Simulation summary

Cu$_2$Pd$_3$Mg (P-3m1)
functional: GGA-PBEsol
bulk modulus: 155 GPa

ZnAg$_2$Sr (R3m)
functional: MACE-MPA-0 (machine-learned potential)
bulk modulus: 34 GPa

Ga$_7$P$_2$AsSb$_4$ (R3m)
functional: GGA-PBEsol
bulk modulus: 60 GPa

Al4BAs4Sb (R3m)
functional: SevenNet-0 (machine-learned potential)
bulk modulus: 66 GPa